DFT results

We ran HSE06 on a N interstitial in gallium mononitride (charge +2, spin 1/2, about C1 symmetry, nucleus: Ga with 4 N at 1.87 to 2.12 Å, 2.12 Å from the atom with the most spin) (remark: the isotropic part lacks core polarization) and found that its ⁶⁹Ga isotropic hyperfine coupling is -7.99 MHz and its axial hyperfine coupling constant b of ⁶⁹Ga (with A∥ = a + 2b) is 2.02 MHz.

We ran DD-PBE0 on HSE06 geometries on Sn on In's site next to a vacancy of In in InGaZnO4 in P2/m (Ga and Zn ordered in rows, charge -1, spin 1/2, on the In site with 6 O at a mean 2.19 Å and the In site with 6 O at a mean 2.19 Å, about C1 symmetry, nucleus: Ga with 5 O at 1.87 to 2.16 Å, 4.8 Å from the atom with the most spin) (remark: the isotropic part lacks core polarization) and found that its ⁶⁹Ga isotropic hyperfine coupling is -3.04 MHz and its axial hyperfine coupling constant b of ⁶⁹Ga (with A∥ = a + 2b) is 0.21 MHz.

We ran DD-PBE0 on HSE06 geometries on a pair made of a N substitutional on O and an O monovacancy in β-gallium sesquioxide in C2/m, No. 12 (charge +2, spin 1/2, on the O site with 4 Ga at a mean 2.01 Å and the O site with 3 Ga at a mean 1.87 Å, about C1 symmetry, nucleus: Ga with 3 O at 1.83 to 1.87 Å and 1 N at 1.90 Å, 1.9 Å from the atom with the most spin) (remark: the isotropic part lacks core polarization) and found that its ⁶⁹Ga isotropic hyperfine coupling is -118 MHz and its axial hyperfine coupling constant b of ⁶⁹Ga (with A∥ = a + 2b) is 2.81 MHz.